Calculated properties

When hexagonal LaPdCd(10-10) [P-62m] (6.6 Å film) is calculated with vdW-DF-cx (remark: doubtful: it includes the strain energy of another functional's geometry), the surface energy is 1.46 J/m². When orthorhombic SrNiIn4(110) [Cmcm] (8.6 Å film) is calculated with r2SCAN+rVV10, the surface energy is 1.03 J/m². When the (100) surface of YbNi2Si2 [I4/mmm] (7.8 Å film) is calculated with MS1 (remark: doubtful: it includes the strain energy of another functional's geometry), the surface energy is 1.51 J/m². We ran DFT-HSE06 on high-temperature BaGeO3(100) (6.8 Å film) and found that its surface energy is 0.60 J/m². When triclinic Mn2Fe5(010) [P-1] (10.6 Å film) is calculated with MEAM (force field), the surface energy is 2.21 J/m². We ran DFT-PBEsol on orthorhombic TiRh2(100) [Cmmm] (7.6 Å film) and found that its surface energy is 2.73 J/m². We ran BLYP on the (010) surface of Cd4HgS3Te2 [Cm] (8.6 Å film) (remark: doubtful: it includes the strain energy of another functional's geometry) and found that its surface energy is 0.21 J/m². We ran HSE12s on rhombohedral IrRh2Pt(11-20) [R-3m] (5.4 Å film) (remark: doubtful: it includes the strain energy of another functional's geometry) and found that its surface energy is 2.81 J/m².